Simulation summary

| Formula | Symmetry | System | Functional | Remark | Result |
|---|---|---|---|---|---|
| monoclinic HfO2 | P2_1/c | Ta at an interstitial site, net magnetization 1 μB (q = +2), 0 μB (q = +1) | hybrid DFT (HSE06) | the host also self-traps holes; such values missed their lab check | emission FWHM at 0 K for hole capture in charge state +1 0.45 eV |
| 4H-SiC | P6_3mc | substitutional Pt impurity at the Si site, at a hexagonal (h) Si lattice site, total spin moment 3 μB in the -1 charge state and 2 μB in the -2 charge state | DD-r2SCAN | such values missed their lab check | emission FWHM at 0 K for hole capture in charge state -2 0.33 eV |
| beta-Si3N4 | P63/m | Re on Si's site, net spin 2 μB at charge +1 and 1 μB at charge 0 | DFT (r2SCAN) | such values missed their lab check | PL FWHM (0 K, electron capture, initial charge +1) 0.46 eV; emission FWHM at 0 K for hole capture in charge state 0 0.47 eV |
| Si | - | In–vacancy pair, net magnetization 0 μB (q = +1), 1 μB (q = 0) | DD-r2SCAN | it has rearranged away from the named sites; such values missed their lab check | PL FWHM (0 K, electron capture, initial charge +1) 0.06 eV; emission FWHM at 0 K for hole capture in charge state 0 0.07 eV |
| GaN | - | N on the Ga site, μ_tot(q = +2) = 0 μB, μ_tot(q = +1) = 1 μB, q = +1 in a metastable atomic configuration | hybrid DFT (HSE06) | such values missed their lab check | PL FWHM (0 K, electron capture, initial charge +2) 0.40 eV |
| monoclinic Ga2O3 | - | substitutional C impurity at the O site, at the O site with 3 Ga neighbors (average distance 1.91 Å), spin moment 0 μB in the +4 charge state and 1 μB in the +3 charge state, with the +4 charge state in a metastable structure | HISS | it has rearranged away from the named sites; one charge is never the lowest (negative U); an unsure charge correction; the host also self-traps holes; such values missed their lab check | emission FWHM at 0 K for hole capture in charge state +3 0.64 eV |